DFT results

Task: estimate the vdW-DF-cx result for Ag₃Cu(112̄0) surface (space group R3̄m) (5.6 Å thick film).
Answer: density of electronic states g(E) within roughly 0.2 eV on either side of the Fermi level 0.355 states/eV per atom